formula, system, theory, remark, initial-state ΔBE(Zn 1s) vs. the Zn mean in the defect-free film [eV], "Zn 1s BE shift (initial state only, same atom, defective minus pristine) [eV]"
amorphous gallium-zinc oxide (1:5 Ga:Zn), "Zn atom (bonded to 4 O; 2.15 Å from the defect) at an O vacancy holding two H (charge +2; as one H on metal and a hydroxyl; the missing O was bonded to 1 Ga and 3 Zn; nearest metals Ga at 1.7 Å, Zn at 2.1 Å, Zn at 2.1 Å, Zn at 2.3 Å and Zn at 3.4 Å)", r²SCAN, "not checked against measurements; a learned potential made the glass; without the cell's charged background, about 0.2 eV higher per unit of positive charge; with the core hole its sign may differ", 0.73, 0.59
amorphous phase of In-Ga-Zn-O with 5:1:6 cation stoichiometry, "Zn atom (bonded to 4 O; 2.41 Å from the defect) at interstitial H (charge -1; as a hydroxyl; nearest metals Zn at 2.4 Å, In at 2.4 Å, Zn at 2.4 Å, In at 2.5 Å and Zn at 2.9 Å)", r²SCAN, "not checked against measurements; a learned potential made the glass; the structure isn't a minimum in HSE06; it may ionize in a larger cell; metals trap two of the electrons, and in HSE06 such forms are almost never as stable as charge +1; without the cell's charged background, about 0.2 eV higher per unit of positive charge; with the core hole its sign may differ", 0.11, 0.18